{"compound": "bulk AlP (F-43m) in which Ge substitutes for 6.25% of the Al (N_Ge = 1.5×10²¹ cm⁻³)", "system": "periodic array of neutral dopants, at the undoped r2SCAN lattice, no spin-orbit coupling", "method": "TASK on r2SCAN geometries", "remark": "not checked against measurements; its carriers are neither clearly free nor bound", "mean energy of the majority-spin Ge s level in the conduction band (above the valence band edge) [eV]": 2.50, "bottom of the majority-spin Ge s level in the conduction band (above the valence band edge) [eV]": 2.31, "top of the majority-spin Ge s level in the conduction band (above the valence band edge) [eV]": 2.59, "filling of the majority-spin Ge s level in the conduction band [%]": 86, "share on Ge of the majority-spin Ge s level in the conduction band [%]": 31}